Simulation summary

Formula & Space group & Case & Theory & Remark & Electron effective mass m* [m_e] & observed \\
\hline
ordered SrSe0.25Te0.75 & Cmmm, No. 65 & -2.4% strain applied along the [100] axis & PBEsol+D3 & doubtful & 0.35 & - \\
La2NiCdO6 & R-3, No. 148 & in the unit cell of La2NiZnO6 & LDA & - & 2.22 & - \\
Rb2ZnSnTe4 & I-42m, No. 121 & -0.5% strain applied along the [001] axis & LDA & - & 0.32 & - \\
FeBiTe & P21/c, No. 14 & in the unit cell of FeSbTe & revTPSS & doubtful & 0.82 & - \\
ZnH12TeO9 & R3, No. 146 & under an applied pressure of 3 GPa & HSE06 & - & 1.53 & - \\
α-cristobalite SiO2 & P41212 & - & PBEsol & - & 0.54 & SiO2 (amorphous): electron mass = 0.5 m_e (film, tunnelling effective mass, thermally grown thin oxide, Fowler-Nordheim tunnelling) \\
NiPbH6 & R-3m & - & HSE06 & - & 0.29 & - \\
GeS2 & P41212, No. 92 & - & r2SCAN & - & 0.66 & - \\
post-aragonite CaCO3 & - & - & PBEsol & doubtful & 2.40 & - \\
C5N4 & R3c, No. 161 & - & rev-vdW-DF2 & doubtful & 2.35 & - \\
YSc2In2N5 & R3m, No. 160 & +2.25% [0001] uniaxial strain, lateral dimensions fixed & PBEsol & - & 0.53 & - \\
SiP2O6F2 & P-3, No. 147 & -0.75% equibiaxial strain in (0001) & HLE16 & - & 0.92 & - \\